Au3Ge5P6 in I-43m, cubic | hybrid DFT (HSE06) | theoretical E_gap 0.84 eV